{"formula": "Hg2LiCsBr6", "sg": "C2/m, No. 12", "xc": "r2SCAN+rVV10", "theoretical least direct gap [eV]": 2.38}
{"formula": "Ga2InRu", "sg": "Pmn2_1, No. 31", "xc": "HSE", "theoretical least direct gap [eV]": 1.23}
{"formula": "CuCsSe", "sg": "Cmce, No. 64", "xc": "HSE", "theoretical least direct gap [eV]": 1.76}
{"formula": "tetragonal magnesium orthotitanate", "xc": "HSE", "theoretical least direct gap [eV]": 5.31, "density [g/cm³]": 3.57, "energy above competing phases [meV/atom]": -5, "lab value": "density = 3.52 g/cm³ (tetragonal)"}